Computed values

When Si-Si scission of Si(OH)₃-SiH₂BH₃⁻ by OH⁻, aqueous phase, B:Si cluster model (3 further explicit waters, etchant at 1 mol/L, associative path) is calculated with LC-ωPBE-D3(BJ)/SMD//B3LYP-D4 (remark: this method missed its lab check; continuum solvation is poor at so high a charge), the overall free-energy barrier ΔG‡ (25 °C, largest climb from the reactants or any earlier minimum) is 97.7 kJ/mol and the common logarithm of the transition-state theory (TST) rate per bond per second in 1 molar etchant at 25 °C is -4.3.
When the aqueous cleavage of the Si-O bond of SiF3-OAl(OH)3⁻ (a cluster model of a silicate of Al) by water (3 further explicit waters, in pure water, associative path) is calculated with ωB97M-V/C-PCM//B3LYP-D4 (remark: this method missed its lab check; the metal has fewer neighbors than in many solids, so may react far more easily than its film; the metal may hold too few waters; forms with a further bridge, which can be much lower, were left out), the overall free-energy barrier ΔG‡ (25 °C, largest climb from the reactants or any earlier minimum) is 48.2 kJ/mol and the log10 of the pseudo-first-order Eyring rate constant per bond in s⁻¹ at 25 °C in pure water is 4.3.
We ran ωB97M-V/C-PCM//B3LYP-D4 on the wet acid-etch step hydrolysing the Zr-O bond of Zr(OSiH₃)₂(OH)-OSiH₃, a cluster model of Zr silicate, with H₃O⁺ in water (3 further explicit waters, etchant at 1 mol/L, hydrolysis) (remark: this method missed its lab check; the metal has fewer neighbors than in many solids, so may react far more easily than its film; the metal may hold too few waters; ωB97M-V's barriers on metals are below measured ones; forms with a further bridge, which can be much lower, were left out) and found that its overall free-energy barrier ΔG‡ (25 °C, largest climb from the reactants or any earlier minimum) is 42.8 kJ/mol and its common logarithm of the transition-state theory (TST) rate per bond per second in 1 molar etchant at 25 °C is 5.3.
When the aqueous cleavage of the Si-N bond of SiF2-NH in the ring SiF2NH(SiH2NH) (a cluster model of silicon nitride) by HF (3 further explicit waters, etchant at 1 mol/L, an alternative to the lowest path found, associative path) is calculated with DLPNO-CCSD(T)/CBS//B3LYP-D4 plus ωB97M-V/SMD solvation (remark: this method missed its lab check; ωB97M-V's Si-N barriers are far below those from measured etch rates), the overall free-energy barrier ΔG‡ (25 °C, largest climb from the reactants or any earlier minimum) is 47.0 kJ/mol.
When Si-O bond hydrolysis of Si(OH)₃-OGe(OH)₃ (model of SiGe oxide) in water, aided by NH₃ (3 further explicit waters, etchant at 1 mol/L, associative path) is calculated with r2SCAN-D4/SMD//B3LYP-D4 (remark: this method missed its lab check), the overall free-energy barrier ΔG‡ (25 °C, largest climb from the reactants or any earlier minimum) is 57.7 kJ/mol and the common logarithm of the transition-state theory (TST) rate per bond per second in 1 molar etchant at 25 °C is 2.7.
We ran LC-ωPBE-D3(BJ)/SMD//B3LYP-D4 on the wet chemical oxidation of the Ge-Si bond in SiGe (cluster model Ge(OH)F₂-SiH₃) by aqueous H₂O₂ (3 further explicit waters, etchant at 1 mol/L, multistep oxidation) (remark: this method missed its lab check; ωB97M-V's barriers for Ge and SiGe are far above those from measured etch rates) and found that its overall free-energy barrier ΔG‡ (25 °C, largest climb from the reactants or any earlier minimum) is 107.5 kJ/mol and its common logarithm of the transition-state theory (TST) rate per bond per second in 1 molar etchant at 25 °C is -6.0.
When the aqueous cleavage of the Si-Si bond of SiF3-SiH2BH3⁻ (a cluster model of boron-doped silicon) by F⁻ (3 further explicit waters, etchant at 1 mol/L, associative path) is calculated with ωB97M-V/C-PCM//B3LYP-D4 (remark: this method missed its lab check; continuum solvation is poor at so high a charge; a lower path may exist), the overall free-energy barrier ΔG‡ (25 °C, largest climb from the reactants or any earlier minimum) is 129.5 kJ/mol and the common logarithm of the transition-state theory (TST) rate per bond per second in 1 molar etchant at 25 °C is -9.9.
We ran LC-ωPBE-D3(BJ)/SMD//B3LYP-D4 on H₃PO₄-assisted hydrolysis of the Si–N bond in the SiCN cluster model Si(OH)₃-N(CH₃)SiH₃ in aqueous solution (3 further explicit waters, etchant at 1 mol/L, associative path) (remark: this method missed its lab check; another of the molecules may react from a side branch more easily; ωB97M-V's Si-N barriers are far below those from measured etch rates) and found that its overall free-energy barrier ΔG‡ (25 °C, largest climb from the reactants or any earlier minimum) is 33.4 kJ/mol and its common logarithm of the transition-state theory (TST) rate per bond per second in 1 molar etchant at 25 °C is 7.0.
When attack by H₂O₂, with retention of its O–O bond, that ruptures the Zr–O bond of a ZrF₃-OZr(OH)₃ cluster representing ZrO₂ in aqueous medium (3 further explicit waters, etchant at 1 mol/L, a path on which the metal first binds the new group) is calculated with PBE0-D3(BJ)/SMD//B3LYP-D4 (remark: this method missed its lab check; the metal has fewer neighbors than in many solids, so may react far more easily than its film; the metal may hold too few waters; ωB97M-V's barriers on metals are below measured ones; forms with a further bridge, which can be much lower, were left out), the overall free-energy barrier ΔG‡ (25 °C, largest climb from the reactants or any earlier minimum) is 45.4 kJ/mol and the common logarithm of the transition-state theory (TST) rate per bond per second in 1 molar etchant at 25 °C is 4.8.
We ran r2SCAN-D4/SMD//B3LYP-D4 on Si-C bond breaking by H₃PO₄ in the water-solvated Si(OSiH₃)(OH)₂-CH₃ cluster model of a low-permittivity organosilicate (3 further explicit waters, etchant at 1 mol/L, an alternative to the lowest path found, dissociative path) (remark: this method missed its lab check; rough, as a constrained structure stands in for a saddle) and found that its overall free-energy barrier ΔG‡ (25 °C, largest climb from the reactants or any earlier minimum) is 159.7 kJ/mol.
When the breaking of the Si-N bond by OH⁻(aq) in SiN_x modeled as the cluster Si(OH)₃-NH₂ (2 further explicit waters, etchant at 1 mol/L, associative path) is calculated with DLPNO-CCSD(T)/CBS//B3LYP-D4 plus ωB97M-V/SMD solvation (remark: this method missed its lab check; ωB97M-V's Si-N barriers are far below those from measured etch rates), the overall free-energy barrier ΔG‡ (25 °C, largest climb from the reactants or any earlier minimum) is 48.2 kJ/mol and the common logarithm of the transition-state theory (TST) rate per bond per second in 1 molar etchant at 25 °C is 4.4.
When the aqueous oxidation of the Ge-Ge bond of Ge(OGeH3)3-GeH3 (a cluster model of germanium under its native oxide) by H2O2 (3 further explicit waters, etchant at 1 mol/L, multistep oxidation) is calculated with ωB97M-V/C-PCM//B3LYP-D4 (remark: this method missed its lab check; ωB97M-V's barriers for Ge and SiGe are far above those from measured etch rates), the overall free-energy barrier ΔG‡ (25 °C, largest climb from the reactants or any earlier minimum) is 120.9 kJ/mol and the common logarithm of the transition-state theory (TST) rate per bond per second in 1 molar etchant at 25 °C is -8.4.
We ran ωB97M-V/SMD//B3LYP-D4 on the aqueous cleavage of the Si-O bond of Si(C(CH3)3)(CH3)2-OSiH3 (a cluster model of a silylated oxide or low-k film) by OH⁻ (3 further explicit waters, etchant at 1 mol/L, associative path) (remark: this method missed its lab check) and found that its overall free-energy barrier ΔG‡ (25 °C, largest climb from the reactants or any earlier minimum) is 86.5 kJ/mol, its common logarithm of the transition-state theory (TST) rate per bond per second in 1 molar etchant at 25 °C is -2.4 and its dilute-limit log k at 25 °C (k = second-order Eyring rate constant per bond in M⁻¹ s⁻¹) is -2.4.
We ran ωB97M-V/SMD//B3LYP-D4 on Ge–Si bond cleavage in Ge(OH)F₂-SiH₃ (a cluster model of SiGe) by OH⁻ in aqueous solution (3 further explicit waters, etchant at 1 mol/L, associative path) (remark: this method missed its lab check; ωB97M-V's barriers for Ge and SiGe are far above those from measured etch rates) and found that its overall free-energy barrier ΔG‡ (25 °C, largest climb from the reactants or any earlier minimum) is 151.4 kJ/mol, its common logarithm of the transition-state theory (TST) rate per bond per second in 1 molar etchant at 25 °C is -13.7 and its dilute-limit log k at 25 °C (k = second-order Eyring rate constant per bond in M⁻¹ s⁻¹) is -4.1.
When the aqueous oxidation of the Si-H bond of SiH3-H by H2SO5 (3 further explicit waters, etchant at 1 mol/L, its parts already together, one-step oxidation) is calculated with ωB97M-V/C-PCM//B3LYP-D4 (remark: this method missed its lab check; B3LYP-D4 and ωB97M-V disagree, so the saddle may be misplaced; probably too high, as this functional overestimates saddles with a long O-O bond), the overall free-energy barrier ΔG‡ (25 °C, largest climb from the reactants or any earlier minimum) is 160.2 kJ/mol and the log10(k_Eyring/s⁻¹) per bond at 25 °C with 1 mol/L pre-associated etchant is -15.3.
When Al-P bond breaking by H₃PO₄(aq) in AlP modeled as an Al(OH)₂(H₂O)-PH₂ cluster (3 further explicit waters, etchant at 1 mol/L, a path on which the metal first binds the new group) is calculated with ωB97M-V/SMD//B3LYP-D4 (remark: this method missed its lab check; the metal has fewer neighbors than in many solids, so may react far more easily than its film; the metal may hold too few waters; ωB97M-V's barriers on metals are below measured ones), the overall free-energy barrier ΔG‡ (25 °C, largest climb from the reactants or any earlier minimum) is 32.1 kJ/mol and the common logarithm of the transition-state theory (TST) rate per bond per second in 1 molar etchant at 25 °C is 7.2.
We ran LC-ωPBE-D3(BJ)/SMD//B3LYP-D4 on aqueous F⁻/NH₄⁺ cleavage of the Ge–Ge bond in GeH(GeH₃)(OH)–GeH₃, a cluster model for germanium (3 further explicit waters, etchant at 1 mol/L, its parts already together, an alternative to the lowest path found, direct path with no adduct) (remark: this method missed its lab check; ωB97M-V's barriers for Ge and SiGe are far above those from measured etch rates) and found that its overall free-energy barrier ΔG‡ (25 °C, largest climb from the reactants or any earlier minimum) is 140.1 kJ/mol.
When Si–H bond cleavage in the silicon cluster model SiH(SiH₃)F-H by OH⁻ in aqueous solution (3 further explicit waters, etchant at 1 mol/L, an alternative to the lowest path found, associative path) is calculated with LC-ωPBE-D3(BJ)/SMD//B3LYP-D4 (remark: this method missed its lab check; rough, as a constrained structure stands in for a saddle), the overall free-energy barrier ΔG‡ (25 °C, largest climb from the reactants or any earlier minimum) is 54.5 kJ/mol.
When the reaction of SiF₃–OSi(OH)₃ (model compound for SiO₂) with H₃PO₄ and the H₃O⁺ ion that cleaves the Si–O linkage in water (3 further explicit waters, etchant at 1 mol/L, its parts already together, a second alternative to the lowest path found, associative path) is calculated with PBE0-D3(BJ)/SMD//B3LYP-D4 (remark: this method missed its lab check), the overall free-energy barrier ΔG‡ (25 °C, largest climb from the reactants or any earlier minimum) is 66.4 kJ/mol.
We ran r2SCAN-D4/SMD//B3LYP-D4 on the splitting of the Si–O linkage of Si(NH₂)(OH)₂-OSiH₃ (a molecular model of silicon oxynitride) by the H₂PO₄⁻ anion in aqueous media (3 further explicit waters, etchant at 1 mol/L, associative path) (remark: this method missed its lab check; probably overstates the barrier, as another protonated group would leave first) and found that its overall free-energy barrier ΔG‡ (25 °C, largest climb from the reactants or any earlier minimum) is 69.9 kJ/mol and its common logarithm of the transition-state theory (TST) rate per bond per second in 1 molar etchant at 25 °C is 0.5.
When the aqueous cleavage of the Ge-O bond of GeH2(GeH3)-OH (a cluster model of germanium) by water (3 further explicit waters, in pure water, associative path) is calculated with ωB97M-V/C-PCM//B3LYP-D4 (remark: this method missed its lab check), the overall free-energy barrier ΔG‡ (25 °C, largest climb from the reactants or any earlier minimum) is 108.5 kJ/mol and the log10 of the pseudo-first-order Eyring rate constant per bond in s⁻¹ at 25 °C in pure water is -6.2.
We ran r2SCAN-D4/SMD//B3LYP-D4 on Sc-N bond breaking by HCl(aq) in ScN modeled as a ScF₂(H₂O)-NHSc(OH)₂(H₂O) cluster (3 further explicit waters, etchant at 1 mol/L, its parts already together, a path on which the metal first binds the new group) (remark: this method missed its lab check; the metal has fewer neighbors than in many solids, so may react far more easily than its film; the metal may hold too few waters; ωB97M-V's barriers on metals are below measured ones; forms with a further bridge, which can be much lower, were left out) and found that its overall free-energy barrier ΔG‡ (25 °C, largest climb from the reactants or any earlier minimum) is 46.7 kJ/mol and its log10(k_Eyring/s⁻¹) per bond at 25 °C with 1 mol/L pre-associated etchant is 4.6.
When Si-Si bond scission by HF(aq) in Si(OH)₃-Si(SiH₃)₂GeH₃ (a molecular model of SiGe) (3 further explicit waters, etchant at 1 mol/L, associative path) is calculated with LC-ωPBE-D3(BJ)/SMD//B3LYP-D4 (remark: this method missed its lab check), the overall free-energy barrier ΔG‡ (25 °C, largest climb from the reactants or any earlier minimum) is 69.6 kJ/mol and the common logarithm of the transition-state theory (TST) rate per bond per second in 1 molar etchant at 25 °C is 0.6.
We ran LC-ωPBE-D3(BJ)/SMD//B3LYP-D4 on the aqueous cleavage of the Ge-O bond of Ge(OH)3-OSiH3 (a cluster model of SiGe's oxide) by F⁻ (no further explicit waters, etchant at 1 mol/L, associative path) (remark: this method missed its lab check; with so few waters the barrier may be far off) and found that its overall free-energy barrier ΔG‡ (25 °C, largest climb from the reactants or any earlier minimum) is 71.8 kJ/mol and its common logarithm of the transition-state theory (TST) rate per bond per second in 1 molar etchant at 25 °C is 0.2.